Computed values

With r2SCAN meta-GGA, we obtain for an O vacancy near the interface of HfO2/SiO2 on Si(001) (model 2) (0.5 Å into the amorphous SiO2 from interface 1, the upper (001) face of Si against SiO2, total charge 0, reaction: Si-Si + H2O → Si-OH + H-Si) (remark: one path at one site in one model; the bonds that change differ from those named; only H's modes are counted; not checked against measurements) a ZPE(TS) − ZPE(initial state), H isotope of -0.156 eV, a ΔZPE of the forward barrier for D of -0.111 eV, a ΔZPE‡_rev (H) of -0.080 eV, a zero-point contribution to the barrier of the back reaction with deuterium of -0.057 eV, a zero-point energy contribution to ΔE of reaction, with hydrogen of -0.076 eV and a zero-point energy contribution to ΔE of reaction, with deuterium of -0.054 eV.